Calculated properties

Calculations on Sr2RhO4 (distrontium rhodate) [I4/mmm] with DFT-r2SCAN (remark: the magnetic order is undecided) yield a max. atomic moment of 0.60 μ_B, a magnetisation μ_0M of 0.14 T, a magnitude of the spin polarization at the Fermi level of 91 % and an energetic preference for ferromagnetism over the lowest-lying alternative ordering of 0.0 meV per magnetic atom. Calculations on YMnB4 [Pbam] with DFT-r2SCAN yield a max. atomic moment of 2.22 μ_B, a magnetisation μ_0M of 0.00 T, a magnitude of the spin polarization at the Fermi level of 0.00 % and an energetic preference for ferromagnetism over the lowest-lying alternative ordering of -18 meV per magnetic atom. With r²SCAN+rVV10, we obtain for CrMoTe4 [P-6m2] a max. atomic moment of 2.85 μ_B, a magnetisation μ_0M of 0.00 T, a magnitude of the spin polarization at the Fermi level of 0.00 % and an energetic preference for ferromagnetism over the lowest-lying alternative ordering of -130.3 meV per magnetic atom. With DFT-HSE06, we obtain for Zn2Mn3O8 [P63mc] (remark: the magnetic order is undecided) a max. atomic moment of 2.59 μ_B, a magnetisation μ_0M of 0.79 T and an energetic preference for ferromagnetism over the lowest-lying alternative ordering of 0.0 meV per magnetic atom.